Computed values

The reaction O-H* + Ru(acac)3 → O-Ru(acac)2* + Hacac (Ru(acac)3 = tris(acetylacetonato)ruthenium) on OH/NH-covered β-Si₃N₄(0001), with 6.0 OH nm⁻² and 6.0 NH nm⁻² (1.50 nm² supercell) was studied in rev-vdW-DF2//r2SCAN+rVV10 (remark: r2SCAN+rVV10 missed its lab check on barriers; the saddle covers only part of the step; the slab has a lower form), where its transition-state energy referenced to the reactants at infinite separation equals 0.31 eV. Within r2SCAN+rVV10, the reaction Hf(NMe2)4 → C8H23HfN4* + H* (by C-H scission; Hf(NMe2)4 = tetrakis(dimethylamido)hafnium) at a full inhibitor layer of acetylacetone (enol) (bound by Hacac → C5H7O2* + ½ H2; 2.7 per nm²), less one molecule per cell, on bare tungsten(110) (1.48 nm² supercell) (remark: not checked against measurements) is found to have a transition-state energy referenced to the reactants at infinite separation of -0.51 eV, an activation barrier from the adsorbed state of 0.40 eV, a transition-state destabilization by the inhibitor (positive if raised), inhibited minus uninhibited surface at their respective best sites of 3.10 eV and a reaction energy to the adsorbed products, relative to the separated reactants of -1.48 eV. The reaction O-[C3H9Si]* + MoCp2H2 → O-MoH(C5H5)2* + [C3H9Si]H (MoCp2H2 = bis(cyclopentadienyl)dihydridomolybdenum) at a full inhibitor layer of (dimethylamino)trimethylsilane (bound by SiMe3(NMe2) + H* → SiC3H9* + C2H7N; 2.7 per nm²) on a-Al₂O₃ (7.2 OH/nm²) (1.11 nm² supercell) was studied in optB88-vdW//r2SCAN+rVV10 (remark: not checked against measurements; from a constrained structure, not a true saddle; one patch of a glass that a learned potential made; the slab has a lower form), where its transition-state energy referenced to the reactants at infinite separation equals 2.60 eV and its activation barrier from the adsorbed state equals 3.46 eV. The reaction O-H* + Ru(acac)2(CO)2 → O-Ru(acac)(CO)2* + Hacac (Ru(acac)2(CO)2 = bis(acetylacetonato)dicarbonylruthenium) at a full inhibitor layer of bis(dimethylamino)dimethylsilane (bound by SiMe2(NMe2)2 + H* → SiC4H12N* + C2H7N; 0.7 per nm²) on methylated amorphous SiO₂ with 2.8 Si-CH₃/nm² and 1.4 OH/nm² (model of SiOCH) (1.45 nm² supercell) was studied in ωB97M-V//r2SCAN+rVV10 (remark: not checked against measurements; from a constrained structure, not a true saddle; one patch of a glass that a learned potential made; the slab may have a lower form), where its transition-state energy referenced to the reactants at infinite separation equals 0.43 eV, its activation barrier from the adsorbed state equals 1.32 eV and its transition-state destabilization by the inhibitor (positive if raised), inhibited minus uninhibited surface at their respective best sites equals 0.23 eV. The reaction Si-N + H2S → Si-SH + H-N of one molecule with one Si-N bond in hydrogenated amorphous silicon carbon nitride (SiCN:H) with 39 at.% H (model composition Si₃₆N₂₂C₂₈H₅₄) (one typical 1.75 Å Si–N bond, bonded neighbours: 1 N and 3 C for the target Si, 3 Si for the outgoing N, whose back-bonds lie at 119° and 143° to the bond) was studied in r2SCAN+rVV10 (remark: barely checked against measurements; the glass is a bond-switching model; probably about 0.2 eV too low, to judge by coupled cluster on molecules), where its transition state energy E_TS (referenced to the free gas and pristine glass) equals 1.99 eV and its barrier to reaction from the molecule's energetically most favourable state beside the bond equals 2.21 eV. The reaction HfCpCl3 → Hf(C5H5)Cl2* + Cl* (HfCpCl3 = trichloro(cyclopentadienyl)hafnium) at a full inhibitor layer of aniline (bound by aniline → C6H6N* + ½ H2; 1.9 per nm²) on bare Ru(0001) (1.57 nm² cell) was studied in optB88-vdW//r2SCAN+rVV10 (remark: not checked against measurements; an unconfirmed saddle; the inhibitors move aside, over an unknown barrier), where its transition-state energy referenced to the reactants at infinite separation equals -0.81 eV, its activation barrier from the adsorbed state equals 1.36 eV and its transition-state destabilization by the inhibitor (positive if raised), inhibited minus uninhibited surface at their respective best sites equals 1.48 eV. Within rev-vdW-DF2//r2SCAN+rVV10, the reaction [C5H4N]* + Ru(chd)(CO)3 → [C5H4N]Ru(chd)(CO)2* + CO (Ru(chd)(CO)3 = tricarbonyl(1,3-cyclohexadiene)ruthenium) at a full inhibitor layer of pyridine (bound by pyridine → C5H4N* + ½ H2; 4.5 per nm²) on bare TiN(100) (1.78 nm² cell) (remark: not checked against measurements; from a constrained structure, not a true saddle) is found to have a transition-state energy referenced to the reactants at infinite separation of 6.13 eV. Within optB88-vdW//r2SCAN+rVV10, the reaction O-H* + Ru(tmm)(CO)3 → O-Ru(CO)3(tmm·H)* (Ru(tmm)(CO)3 = tricarbonyl(trimethylenemethane)ruthenium) at a full inhibitor layer of butanethiol (bound by BuSH + OH* → C4H9S* + H2O; 3.1 per nm²) on a-Ta₂O₅ (4.7 OH/nm²) (1.27 nm² supercell) (remark: not checked against measurements; one patch of a glass that a learned potential made; the slab has a lower form) is found to have a transition-state energy referenced to the reactants at infinite separation of 0.78 eV, an activation barrier from the adsorbed state of 1.63 eV, a transition-state destabilization by the inhibitor (positive if raised), inhibited minus uninhibited surface at their respective best sites of 0.72 eV and a reaction energy to the adsorbed products, relative to the separated reactants of -0.71 eV. Within rev-vdW-DF2//r2SCAN+rVV10, the reaction [C5H7O2]* + MoCp2H2 → H* + [C5H7O2]MoH(C5H5)2* (MoCp2H2 = bis(cyclopentadienyl)dihydridomolybdenum) at a full inhibitor layer of acetylacetone (enol) (bound by Hacac → C5H7O2* + ½ H2; 3.3 per nm²) on bare molybdenum(110) (1.54 nm² supercell) (remark: not checked against measurements; from a constrained structure, not a true saddle; its electronic state is in doubt) is found to have a transition-state energy referenced to the reactants at infinite separation of 6.17 eV and an activation barrier from the adsorbed state of 6.70 eV. Within r2SCAN+rVV10, the reaction O-H* + Ru(EtCp)2 → O-Ru(EtCp)* + EtCpH (Ru(EtCp)2 = bis(ethylcyclopentadienyl)ruthenium) at a full inhibitor layer of 3-hexyne (bound by hexyne + H* → C6H11*; 3.0 per nm²), less one molecule per cell, on hydroxylated m-ZrO₂(1̄11) slab carrying 4.5 bridging OH per nm² (1.33 nm² supercell) (remark: not checked against measurements; the reference layer relaxed to a lower form) is found to have a transition-state energy referenced to the reactants at infinite separation of 1.27 eV, an activation barrier from the adsorbed state of 2.07 eV, a transition-state destabilization by the inhibitor (positive if raised), inhibited minus uninhibited surface at their respective best sites of 0.49 eV, a reaction energy to the adsorbed products, relative to the separated reactants of 1.09 eV and a ΔE, separated reactants → separated products of 2.35 eV. Within PBE0-D3(BJ) on r2SCAN+rVV10 geometries, the reaction Si-H + CH3OH → Si-OCH3 + H2 of one molecule with one Si-H bond in a-SiN:H ([H] = 20 at.%, cell composition Si₄₄N₆₂H₂₆) (search over bonds of this kind, lowest result) (remark: barely checked against measurements; the glass is a bond-switching model; probably about 0.2 eV too low, to judge by coupled cluster on molecules) is found to have a transition state energy E_TS (referenced to the free gas and pristine glass) of 0.72 eV. Within r2SCAN+rVV10, the reaction O-H* + MoCl5 → O-MoCl4* + HCl at a full inhibitor layer of trimethoxy(propyl)silane (bound by Si(nPr)(OMe)3 + H* → SiC5H13O2* + CH4O; 2.0 per nm²) on a-TiO₂ (4.1 OH/nm²) (1.46 nm² supercell) (remark: not checked against measurements; from a constrained structure, not a true saddle; one patch of a glass that a learned potential made) is found to have a transition-state energy referenced to the reactants at infinite separation of 0.07 eV, an activation barrier from the adsorbed state of 0.86 eV and a transition-state destabilization by the inhibitor (positive if raised), inhibited minus uninhibited surface at their respective best sites of 1.05 eV.